When the N_S defect (site 2 of 3) in TiZr2S6 (space group P-3m1, #164) (1-in-24 replacement) is calculated with r²SCAN+D3(BJ)-ATM (remark: doubtful), the net spin moment of the cell is 0.333 μB and the largest spin moment on one atom is 0.054 μB.

When the Ca_La defect in Sn2La2O7 (space group Fd-3m, #227) (1-in-8 replacement) is calculated with DFT-PBEsol (remark: doubtful: the moment doesn't fit the electron count, so bands are partly filled on this k-mesh), the net spin moment of the cell is 0.666 μB and the largest spin moment on one atom is 0.068 μB.

When the neutral Vac_Cu defect (2-fold site) in ordered CuIn0.75Al0.25O2 (space group C2/m, #12) (simulation box of 32 atoms) is calculated with DFT-r2SCAN, the net spin moment of the cell is 1 μB and the largest spin moment on one atom is 0.151 μB.

We ran DFT-HSE06 on the neutral Vac_Mn defect in pyrochlore Mn2Sb2O7 (simulation box of 44 atoms) (remark: not the ground state) and found that its net spin moment of the cell is 33 μB and its largest spin moment on one atom is 4.615 μB.

We ran DFT-PBEsol on the neutral Vac_B defect (site 2 of 3) in Al2ScB3N6 (space group Cm, #8) (simulation box of 36 atoms) and found that its net spin moment of the cell is 1 μB and its largest spin moment on one atom is 0.342 μB.

When the Bi_S defect (4-fold site) in AlAgS2 (space group P3m1, #156) (12.5% Bi substitution) is calculated with vdW-DF2 (remark: doubtful), the net spin moment of the cell is 0.355 μB and the largest spin moment on one atom is 0.092 μB.

We ran DFT (LDA) on the neutral Vac_Sn defect in SnSr2O4 (space group Pbam, #55) (simulation box of 28 atoms) and found that its net spin moment of the cell is 4 μB and its largest spin moment on one atom is 0.651 μB.

We ran DFT-PBEsol on the Cr_Mn defect in a sheet of Mn3VTe8 (1-in-9 replacement) (remark: doubtful) and found that its net spin moment of the cell is 25.87 μB.

We ran DFT-r2SCAN on the neutral Vac_P defect (site 6 of 8) in ordered In0.25Ga0.625Al0.125P (space group P3m1, #156) (simulation box of 48 atoms) (remark: doubtful) and found that its net spin moment of the cell is 1 μB.

We ran DFT-PBEsol on the Ge_Al defect (site 1 of 3) in Al5GaN5P (space group R3, #146) (1-in-10 replacement) (remark: doubtful) and found that its net spin moment of the cell is 0.727 μB and its largest spin moment on one atom is 0.154 μB.

When the Nb_Ti defect in TiHf2SiC4 (space group P3m1, #156) (1-in-4 replacement) is calculated with DFT-r2SCAN (remark: doubtful), the net spin moment of the cell is 0.249 μB and the largest spin moment on one atom is 0.009 μB.

When the neutral O_i defect in UO2 (space group Fm-3m, #225) (simulation box of 24 atoms) is calculated with LDA+U, the net spin moment of the cell is 14 μB and the largest spin moment on one atom is 1.844 μB.